Simulation summary

Mg3Gd [Fm-3m], (110) facet, 7.7 Å film by optB86b-vdW+U+SOC (remark: not the ground state) → magnetic moment 1.94 μ_B/atom
Y3Pt2AgIn3 [P-62m], (10-10) surface, 20.0 Å film by HSE06 → calculated E_gap 0.00 eV